DFT results

According to HSE, the (101) facet of Ti-Ta-W compound TiTa4W5 in P4/mmm, no. 123 (9.4 Å film) has a work function of 3.9 eV.
At the r²SCAN+SOC level, Pd3Te8 (palladium telluride) in R-3, no. 148 shows a density of states within about 0.4 eV of the Fermi level of 0.506 states/eV per atom.
According to rVV10, the Mg-Y-Pd-Ag compound MgYPdAg in F-43m, no. 216 (remark: doubtful: it includes the strain energy of another functional's geometry) has a formation energy of -0.5 eV/atom.
At the r²SCAN-L level, a Zr_Ti center in Ti2NbSi2 (titanium niobium silicide) in P4/mbm, no. 127 (1 in 12) shows a density of states within about 0.4 eV of the Fermi level of 0.521 states/eV per atom.